Simulation summary

HgTe (F-43m), (110) surface, 7.1 Å film by DFT (PBEsol) => electron affinity 4.33 eV [expt.: HgTe (F-43m): electron affinity 5.5 eV]
L10 FePd(110) surface (P4/mmm, no. 123), thickness t = 7.6 Å by BLYP (remark: doubtful: it includes the strain energy of another functional's geometry) => surface energy 1.36 J/m²
CuPt-ordered InGaAs2, neutral As_In center, 28 atoms per supercell, pure elements as reference by DFT (PBEsol) (remark: doubtful) => formation energy 1.32 eV
rhombohedral Zr4CN3(11-20) surface (R-3m, no. 166), thickness t = 8.2 Å by DFT (PBE) => mean distance to the nearest neighbour 2.198 Å, distance between the film's outermost nuclei 6.545 Å, shortest distance between two atoms 2.140 Å
hexagonal close-packed Pd(0001) surface, thickness t = 6.8 Å by DFT (r2SCAN) => work function 5.29 eV [expt.: Pd (Fm-3m): work function 5.1 eV (approximate value, as contact metal)]
monoclinic Nb2W2S5Te3 (Pm, no. 6) by r2SCAN+D3(BJ) => density 6.941 g/cm³, mean distance to the nearest neighbour 2.506 Å, lattice constant a 5.801 Å, lattice constant b 3.320 Å, lattice constant c 13.64 Å, β of the conventional cell 92.75 °
zinc-blende AlAs(110) surface, thickness t = 16.1 Å by hybrid DFT (HSE06) => computed smallest direct gap 2.275 eV [expt.: bulk AlAs (F-43m): smallest direct gap 3.01 eV (300 K)]
tetragonal CsKF2(110) surface (P4/mmm, no. 123), thickness t = 11.4 Å by DFT (r2SCAN) => electron affinity 0.31 eV
monoclinic Pb2Sn2S3Se3 (C2/m, no. 12), two-dimensional crystal, 2-layer slab by PBE+D3(BJ) => mean distance to the nearest neighbour 2.667 Å, height between the outermost atoms 15.66 Å, mean spacing of the layers 9.023 Å
AgIn (P3m1), (11-20) surface, 7.8 Å film by rSCAN (remark: doubtful: it includes the strain energy of another functional's geometry) => surface energy 0.46 J/m²
orthorhombic NbMoTa2S8 (Pmmm, no. 47) by DFT (PBE) => formation energy -0.77 eV per atom
tetragonal Li4BaN2 (I4_1/amd, no. 141) by DFT (PBE) (remark: doubtful) => static dielectric constant 14.7